First-principles data

* monoclinic HfO₂ (P2₁/c), Sc_Hf–Hᵢ complex, charge -1, spin 1/2, about C1 symmetry, nucleus: O with 1 H at 0.99 Å, 1 Sc at 2.12 Å and 2 Hf at 2.19 to 2.21 Å, 2.19 Å from the atom with the most spin: HSE06 (remark: this charge is never the stable one) oxygen-17 hyperfine interaction tensor eigenvalue closest to zero -26.7 MHz, intermediate-magnitude principal value of the ¹⁷O hyperfine tensor -27.2 MHz, ¹⁷O A-tensor eigenvalue of largest magnitude -55.2 MHz, core-polarisation term of the isotropic ¹⁷O HFCC 6.84 MHz